First-principles data

quartz (SiO2) [P3221], zirconium substitutional on silicon, charge -1, spin 1/2, about C2 symmetry, nucleus: O with 2 Si at 1.61 to 1.63 Å, 3.42 Å from the atom with the most spin, mean of 2 alike / DD-PBE0 on HSE06 geometries (remark: a lower, rearranged state exists) / isotropic hyperfine parameter a for ¹⁷O: -3.87 MHz / anisotropic ¹⁷O hyperfine coupling constant b (A∥ = a + 2b): -0.45 MHz / nuclear quadrupole coupling constant of ¹⁷O: -5.41 MHz / site spin magnetisation (Voronoi-cell integration): 0.005 electrons
fluorinated anatase TiO2(001), with 4.7 terminal F per nm², surface O atom (bonded to 3 Ti; 1.9 Å below the surface's top heavy atom; one of 9 alike) / r2SCAN on r2SCAN+rVV10 geometries (remark: the real surface's full reconstruction is left out) / Bader charge on O in the ground state: -1.19 e / final-state partial charge on O from Bader analysis, including the charge of the core hole: -0.76 e / highest minus lowest initial-state O 1s core-level shift (CLS) among like atoms: 0.15 eV
GaAs, rhenium substitutional on gallium, total spin moment of 1 μB in the +1 charge state and 0 μB in the 0 charge state / r2SCAN (remark: such values missed their lab check) / reorganization energy in charge state +1, from the optimized geometry of charge state 0: 0.06 eV / Huang–Rhys factor in charge state +1, starting from the geometry of charge state 0: 2.7 / effective mode energy in charge state +1, one-dimensional +1/0 configuration coordinate: 20 meV / reorganization energy in charge state 0, from the optimized geometry of charge state +1: 0.06 eV / Huang–Rhys factor in charge state 0, starting from the geometry of charge state +1: 2.7 / effective mode energy in charge state 0, one-dimensional +1/0 configuration coordinate: 21 meV
MoO2Cl2 [Cc] / rev-vdW-DF2 (remark: has imaginary modes) / shortest Cl-Mo interatomic distance: 2.303 Å / shortest Cl-O interatomic distance: 2.875 Å / shortest Mo-O interatomic distance: 1.730 Å / nearest-neighbor O-O distance: 2.710 Å
the bcc Mo(110) / 4 atomic planes of Mo2N (fcc metal with ordered N in half of its octahedral holes)(001) / bcc Mo(110) junction, listed from the bottom up, matched at 8:3:8 surface cells, strained by up to 3.2%, each crystal's close-packed rows turned from the last one's by 8° then 8° / r2SCAN (remark: this method missed its lab check; an idealized interface; a layer is distorted or partly rebuilt; a lower structure may exist) / Wad between the Mo2N and the upper Mo: 4.19 J/m^2
elementary step SiHCl* + * → SiCl* + H* on W(110) / optB88-vdW//rev-vdW-DF2 (remark: not checked against measurements) / reaction energy relative to isolated adsorbed species, without coadsorbate interactions: -0.48 eV
the gas-phase dissociative ionization e⁻ + Sn(OH)(Me-amd) → Sn(OH) + Me-amd⁺ (rearranged) + 2 e⁻, Me-amd: N,N'-dimethylacetamidinato / PBE0-D3(BJ)//ωB97X-D3(BJ) (remark: not checked against measurements) / thermochemical threshold at 0 K: 11.60 eV
GaN, antimony substitutional on nitrogen, ground-state structure at each charge state q / HSE06 (remark: the spin is unsure; not checked against measurements) / charge-state transition level (+1/+2) referenced to the VBM: 0.57 eV / ∂(ε(+2/+1) − E_VBM)/∂P: 0 meV/GPa / pressure coefficient of the energy separation from the (+2/+1) level up to the CBM: 38 meV/GPa
WZ AlN(0001) between (0001)-oriented hafnium plates with no voltage across them, 8 cation planes thick, hcp Hf strained to fit the film, single domain / LDA on r2SCAN+rVV10 geometries (remark: the same calculation in HSE06 missed its lab check; an interface reacted) / electron barrier height for polarization directed away from the interface: 2.01 eV / n-type SBH (polarization into the interface): 2.40 eV / φBp at the interface where P points from the electrode into the film: 2.32 eV / hole injection barrier at the electrode to which the polarization points: 1.94 eV
gas-phase ion-pair formation e⁻ + Bi(OMe)3 → Bi(OMe)2⁻ + OCH3⁺ (rearranged) + e⁻ / CCSD(T)//ωB97X-D3(BJ) (remark: not checked against measurements) / thermochemical threshold at 0 K: 8.48 eV
a-InGaZnO (In:Ga:Zn = 1:1:2), Ga atom (neighbours O at 1.82, 1.85, 1.85 and 1.89 Å; nearest metal Zn at 2.97 Å), defect-free, melt-quenched sample 2 / HSE06 ΔSCF on r2SCAN geometries (remark: not checked against measurements; a learned potential made the glass) / XPS chemical shift ΔEb of the Ga 2p level relative to its mean in the defect-free film: -0.09 eV
CO2 adsorbed on hydroxylated wurtzite ZnO(10-10), with 3.0 terminal OH, 3.0 bridging OH and 3.0 H2O per nm², coverage 0.75 per nm², reacted: CHO3 (with OH from the surface, on Zn) / r2SCAN+rVV10 (remark: not checked against measurements; other products may be lower) / reactive adsorption energy from the gas (negative if exothermic): -0.62 eV
acetylacetone (enol) adsorbed on bare Co(0001), coverage 1.19 per nm², intact / rev-vdW-DF2 (remark: the same calculation in r2SCAN+rVV10 missed its lab check) / adsorption energy (negative if bound): -1.12 eV
a free-standing (010) film of 6 cation layers cut from monoclinic (P21/c) HfO2, with 2 × (O replaced by NH) on each face per 26 Å² cell / one-shot HSE06 on r2SCAN+rVV10 orbitals and geometries (remark: not checked against measurements) / E_surf (mean of both faces, relative to the crystal and free NH3 and H2O at 0 K): 2.62 J/m^2 / relative energy (references: monoclinic P21/c bulk, free NH3 and free H2O, 0 K): 719.0 meV per cation / formation energy per NH replacing one O of the pristine slab, using NH3 and producing H2O (negative if favorable): 0.979 eV
interstitial Pd inside the layer in free-standing monolayer 2H-MoS2 / rev-vdW-DF2 (remark: the same atoms are lower as another defect; not checked against measurements) / binding energy of the free neutral atom to the sheet (positive if bound): -2.81 eV
SiHF2 adsorbed on Ir(111) / r2SCAN+rVV10//rev-vdW-DF2 (remark: the same calculation in rev-vdW-DF2 missed its lab check) / ΔE_form with HF, SiH4 and H2 gases as the energy reference: -4.10 eV
diamond cubic Si [Fd-3m], interstitial H, charge 0, spin 1/2, about D3d symmetry, nucleus: Si with 4 Si at 2.34 to 2.36 Å, 3.55 Å from the atom with the most spin, mean of 6 alike / HSE06 (remark: this charge is never the stable one; probably depends on the cell's size) / site spin magnetisation (Voronoi-cell integration): 0.014 electrons / s-projected spin magnetization within the atom's PAW sphere: 0.001 electrons / PAW-sphere p spin population of the atom: -0.001 electrons / d-projected spin magnetization within the atom's PAW sphere: 0.002 electrons
wurtzite-type Al0.75Sc0.25N with yttrium substituted on 2.08% of the cation sites, no applied stress, one quasirandom Al35Sc12YN48 supercell, single-domain homogeneous reversal by way of the h-BN-type structure / PBEsol (remark: not checked against measurements) / ΔEsw (switching barrier): 89.4 meV per formula unit / energy of the switched state referenced to the as-built state, dopants staying on the same sites: 7.3 meV per formula unit
D022 TaNi3 [I4/mmm] / HSE06 (remark: not checked against measurements) / Sharvin conductance per unit area through the (001) plane: 0.459 ×10¹⁵ S/m² / Sharvin conductance per unit area through the (100) plane: 0.579 ×10¹⁵ S/m² / Sharvin conductance per unit area through the (110) plane: 0.627 ×10¹⁵ S/m² / Sharvin conductance per unit area through the (101) plane: 0.557 ×10¹⁵ S/m² / Sharvin conductance per unit area through the (111) plane: 0.609 ×10¹⁵ S/m² / mean ballistic G/A, averaged over all planes: 0.559 ×10¹⁵ S/m²
clean Ge(001)-2×1, reaction GeCl2(g) → GeCl2* (addition to dangling bonds; the Ge atom bridges the two sites) at the two atoms of one dimer (bare Ge and bare Ge), 2.56 nm² cell / r2SCAN+rVV10 (remark: one of the step's bonds has already formed) / ZPE shift of the initial-state adsorption energy (before reaction): 0.02 eV
freestanding 2H-phase WS2 monolayer with one S atom replaced by N under 2% in-plane biaxial tension / r2SCAN+rVV10 + SOC (remark: such values missed their lab check) / charge-state transition level (0/+1) referenced to the VBM: -0.16 eV / charge-state transition level (0/+1) under the CBM: 1.58 eV / (+1/0) charge transition level relative to the vacuum level: -5.95 eV / charge-state transition level (−1/0) referenced to the VBM: 0.76 eV / charge-state transition level (−1/0) under the CBM: 0.66 eV / (0/-1) charge transition level relative to the vacuum level: -5.03 eV
a-InGaZnO (In:Ga:Zn = 2:1:1), nearest metal to an H on metal at an O vacancy holding one H (charge -1; with two electrons trapped on metals) / LAK ΔSCF on r2SCAN geometries (remark: not checked against measurements; a learned potential made the glass; without the cell's charged background, about 0.2 eV higher per unit of positive charge; most sites may ionize in a larger cell; some sites aren't minima in HSE06; some sites include a lasting rearrangement of the glass; most sites are probably less stable than at charge +1) / site-averaged Ga 2p CLS (6 Ga sites, site BE minus mean Ga BE in the defect-free film): 0.02 eV / Ga 2p BE shift vs. the defect-free film's Ga mean (lowest of 6 Ga sites): -0.45 eV / Ga 2p core-level binding energy shift relative to the Ga average in the defect-free film (maximum over 6 sites where the atom is Ga): 0.28 eV
Co at the coincidence interface of Cu(111) with Ti-terminated TiN(111), one solute atom per 0.66 nm², matched at 4:3 surface cells, rotated by 30°, TiN strained by -2.4% and -2.4% / RPBE (remark: not checked against measurements; an idealized interface, with no sites tried inside the TiN) / ΔE_seg for the most stable segregation site, bulk Cu substitutional reference (negative = attractive): -0.38 eV
the gas-phase ligand exchange WOCl4 + Al(N(CH3)2)3 → WO(N(CH3)2)Cl3 + Al(N(CH3)2)2Cl / transition-state theory with Eckart tunneling on ωB97M-V//ωB97X-D3(BJ) (remark: not checked against measurements; in ωB97M-V at 300 °C it's limited by collisions, so only an upper bound; overstated, as the saddle lies below the reactants) / log10 of the bimolecular rate constant in cm³/(molecule·s) at 100 °C (high-pressure limit): -9.7 / log10 of the bimolecular rate constant in cm³/(molecule·s) at 200 °C (high-pressure limit): -9.6 / log10 of the bimolecular rate constant in cm³/(molecule·s) at 300 °C (high-pressure limit): -9.6 / log10 of the bimolecular rate constant in cm³/(molecule·s) at 400 °C (high-pressure limit): -9.5